Relaxed structures from a DFT study of these cases:
- solid Sr(C17H29)2(thf) (C17H29 has SMILES CC(C)(C)c1cc(C(C)(C)C)[c-](C(C)(C)C)c1); molecular crystal, hypothetical packing copied from the Ba analogue
- gaseous Sr(C17H29)2(thf) (C17H29 has SMILES CC(C)(C)c1cc(C(C)(C)C)[c-](C(C)(C)C)c1); hypothetical packing copied from the Ba analogue

They can include metastable forms, forms that only their symmetry keeps from distorting, and reference structures, such as a clean host or a free molecule. Many lattices were held, and may come from another functional.

The crystal (SrC38H66O), relaxed in rev-vdW-DF2 with the lattice free:
{"group": "P2_1/c", "cell": {"a": 10.554, "b": 23.065, "c": 18.261, "beta": 124.97}, "sites": [["C", "4e", 0.0087, 0.692, 0.5821], ["C", "4e", 0.0187, 0.6787, 0.1913], ["C", "4e", 0.0375, 0.1562, 0.4021], ["C", "4e", 0.0621, 0.0904, 0.4], ["C", "4e", 0.0771, 0.6678, 0.0734], ["C", "4e", 0.0889, 0.0862, 0.112], ["C", "4e", 0.1096, 0.6237, 0.031], ["C", "4e", 0.1434, 0.2349, 0.6693], ["C", "4e", 0.1526, 0.7201, 0.0728], ["C", "4e", 0.156, 0.5167, 0.6478], ["C", "4e", 0.1629, 0.7175, 0.6059], ["C", "4e", 0.188, 0.5549, 0.925], ["C", "4e", 0.1984, 0.1813, 0.4742], ["C", "4e", 0.2021, 0.6464, 0.0046], ["C", "4e", 0.2114, 0.6505, 0.8702], ["C", "4e", 0.2159, 0.2129, 0.7649], ["C", "4e", 0.2166, 0.6766, 0.5619], ["C", "4e", 0.2187, 0.0452, 0.181], ["C", "4e", 0.23, 0.7051, 0.0319], ["C", "4e", 0.2359, 0.0572, 0.2692], ["C", "4e", 0.2434, 0.0308, 0.6535], ["C", "4e", 0.2579, 0.6158, 0.9543], ["C", "4e", 0.2835, 0.7133, 0.7079], ["C", "4e", 0.2855, 0.2442, 0.1754], ["C", "4e", 0.3211, 0.5963, 0.4209], ["C", "4e", 0.3447, 0.2432, 0.3221], ["C", "4e", 0.3678, 0.0559, 0.1863], ["C", "4e", 0.368, 0.0971, 0.1281], ["C", "4e", 0.3945, 0.1097, 0.9723], ["C", "4e", 0.401, 0.5516, 0.3002], ["C", "4e", 0.4216, 0.0294, 0.712], ["C", "4e", 0.4354, 0.6107, 0.015], ["C", "4e", 0.4466, 0.6882, 0.4186], ["C", "4e", 0.465, 0.6219, 0.4313], ["C", "4e", 0.4706, 0.0415, 0.6488], ["C", "4e", 0.476, 0.0803, 0.7786], ["C", "4e", 0.4831, 0.5271, 0.2666], ["C", "4e", 0.4926, 0.5938, 0.3662], ["H", "4e", 0.0166, 0.5779, 0.3908], ["H", "4e", 0.0257, 0.6463, 0.6037], ["H", "4e", 0.0344, 0.7259, 0.1984], ["H", "4e", 0.0387, 0.2148, 0.8859], ["H", "4e", 0.0413, 0.5216, 0.6357], ["H", "4e", 0.0469, 0.5681, 0.1495], ["H", "4e", 0.0607, 0.0795, 0.0445], ["H", "4e", 0.0611, 0.557, 0.8786], ["H", "4e", 0.0638, 0.1667, 0.2924], ["H", "4e", 0.064, 0.5798, 0.0175], ["H", "4e", 0.0641, 0.2286, 0.1539], ["H", "4e", 0.0786, 0.1931, 0.9907], ["H", "4e", 0.0787, 0.2015, 0.6176], ["H", "4e", 0.0845, 0.6537, 0.8242], ["H", "4e", 0.1113, 0.0701, 0.4655], ["H", "4e", 0.1205, 0.1321, 0.1305], ["H", "4e", 0.1256, 0.0484, 0.261], ["H", "4e", 0.1303, 0.6584, 0.2422], ["H", "4e", 0.1334, 0.2109, 0.7833], ["H", "4e", 0.1431, 0.525, 0.5843], ["H", "4e", 0.1434, 0.6813, 0.4887], ["H", "4e", 0.1443, 0.083, 0.3822], ["H", "4e", 0.1937, 0.5049, 0.1045], ["H", "4e", 0.1961, 0.0279, 0.6937], ["H", "4e", 0.1975, 0.2287, 0.48], ["H", "4e", 0.2023, 0.0721, 0.6166], ["H", "4e", 0.2091, 0.6313, 0.5778], ["H", "4e", 0.2155, 0.6032, 0.3533], ["H", "4e", 0.2166, 0.5279, 0.9823], ["H", "4e", 0.2317, 0.5505, 0.6955], ["H", "4e", 0.2327, 0.5326, 0.8907], ["H", "4e", 0.2395, 0.1625, 0.5398], ["H", "4e", 0.2507, 0.7395, 0.7449], ["H", "4e", 0.2544, 0.6288, 0.8346], ["H", "4e", 0.2591, 0.6948, 0.8872], ["H", "4e", 0.2637, 0.2108, 0.1266], ["H", "4e", 0.2641, 0.1034, 0.2878], ["H", "4e", 0.2642, 0.1691, 0.7729], ["H", "4e", 0.2697, 0.1239, 0.0801], ["H", "4e", 0.2834, 0.17, 0.4595], ["H", "4e", 0.2879, 0.1291, 0.9592], ["H", "4e", 0.2888, 0.5367, 0.2826], ["H", "4e", 0.2941, 0.7352, 0.0187], ["H", "4e", 0.2974, 0.6681, 0.7313], ["H", "4e", 0.3033, 0.6166, 0.4689], ["H", "4e", 0.3059, 0.2075, 0.345], ["H", "4e", 0.3257, 0.0309, 0.3252], ["H", "4e", 0.3348, 0.5492, 0.434], ["H", "4e", 0.3376, 0.6847, 0.5861], ["H", "4e", 0.3435, 0.6996, 0.352], ["H", "4e", 0.3483, 0.2193, 0.6706], ["H", "4e", 0.3754, 0.0626, 0.9603], ["H", "4e", 0.3976, 0.5817, 0.6755], ["H", "4e", 0.3976, 0.7279, 0.7258], ["H", "4e", 0.4042, 0.5475, 0.8158], ["H", "4e", 0.4144, 0.1279, 0.9238], ["H", "4e", 0.4148, 0.0818, 0.6111], ["H", "4e", 0.4299, 0.0753, 0.8192], ["H", "4e", 0.4328, 0.7085, 0.4685], ["H", "4e", 0.4341, 0.0064, 0.5996], ["H", "4e", 0.4358, 0.1222, 0.7428], ["H", "4e", 0.4498, 0.2373, 0.8804], ["H", "4e", 0.4514, 0.208, 0.074], ["H", "4e", 0.4735, 0.5856, 0.0758], ["H", "4e", 0.4812, 0.5882, 0.9813], ["H", "4e", 0.4893, 0.654, 0.0352], ["O", "4e", 0.3845, 0.2179, 0.264], ["Sr", "4e", 0.4027, 0.6425, 0.1962]]}

A free molecule (38 C, 66 H, 1 O and 1 Sr atoms), relaxed in rev-vdW-DF2:
106
pbc="F F F"
H 2.981 -0.108 2.516
H 2.743 -1.261 3.854
H 1.344 -0.704 2.913
H 4.708 -1.695 1.503
H 4.258 -3.372 1.118
H 4.431 -2.863 2.825
H 2.109 -3.642 3.379
H 1.957 -4.247 1.709
H 0.713 -3.167 2.38
H -2.237 2.251 -3.728
H -1.06 1.259 -2.842
H -1.592 2.826 -2.169
H -3.815 0.302 -3.805
H -4.381 -0.495 -2.314
H -2.712 -0.746 -2.88
H -4.621 2.489 -2.872
H -3.986 3.109 -1.323
H -5.1 1.722 -1.329
H 2.242 1.801 -4.064
H 1.398 1.784 -2.501
H 0.929 0.639 -3.781
H 4.359 1.67 -2.96
H 3.583 1.679 -1.359
H 4.779 0.415 -1.768
H 3.951 0.013 -4.613
H 2.74 -1.273 -4.438
H 4.233 -1.341 -3.482
H 0.912 -4.254 -4.165
H 1.712 -4.361 -2.569
H 2.35 -3.259 -3.807
H -1.318 -3.726 -3.115
H -1.442 -2.531 -1.795
H -0.534 -4.045 -1.558
H -0.547 -2.304 -4.713
H 0.851 -1.232 -4.562
H -0.642 -0.881 -3.656
H -0.699 -1.742 3.321
H -2.002 -2.682 4.076
H -1.955 -0.927 4.287
H -1.356 -2.944 1.097
H -3.079 -3.026 0.655
H -2.52 -3.785 2.156
H -4.368 -2.509 3.302
H -4.385 -0.724 3.299
H -4.763 -1.61 1.807
H -3.092 0.586 4.35
H -3.931 1.933 3.557
H -2.796 2.247 4.901
H -0.913 3.545 2.026
H -1.543 3.84 3.663
H -2.673 3.705 2.294
H -0.424 0.35 3.907
H -0.299 2.001 4.549
H 0.346 1.628 2.936
H -0.258 3.789 -0.198
H 1.087 3.672 -1.382
H 3.163 1.898 0.924
H 2.153 2.671 2.191
H 1.742 5.701 -0.216
H 1.1 5.1 1.338
H 3.509 4.576 1.527
H 3.566 4.033 -0.173
H 3.562 -0.099 0.009
H 0.625 -3.265 -0.095
H -2.991 -1.366 -0.496
H -2.184 2.795 0.335
O 1.257 2.459 0.314
C 2.406 -0.992 2.838
C 4.088 -2.545 1.825
C 1.794 -3.373 2.357
C -1.926 1.931 -2.719
C -3.518 -0.002 -2.788
C -4.266 2.195 -1.87
C 1.782 1.139 -3.31
C 3.952 1.025 -2.164
C 3.466 -0.663 -3.888
C 1.426 -3.673 -3.38
C -0.769 -3.254 -2.284
C 0.026 -1.686 -4.001
C -1.773 -1.732 3.565
C -2.382 -2.912 1.497
C -4.126 -1.612 2.705
C -2.976 1.621 4.01
C -1.738 3.31 2.717
C -0.48 1.408 3.635
C 0.833 3.713 -0.308
C 2.447 2.706 1.127
C 1.614 4.806 0.408
C 2.933 4.091 0.727
C 2.593 -2.162 1.855
C -3.073 1.222 -1.975
C 2.822 0.15 -2.746
C 0.501 -2.561 -2.83
C -2.634 -1.614 2.297
C -1.829 1.794 2.994
C 2.756 -0.746 -0.332
C 1.22 -2.402 -0.382
C -2.682 -0.459 0.017
C -2.26 1.716 0.455
C 2.158 -1.76 0.455
C -2.637 0.822 -0.574
C 2.235 -0.771 -1.661
C 1.239 -1.826 -1.695
C -2.366 -0.38 1.414
C -2.108 1.02 1.693
Sr 0.078 0.154 0.02
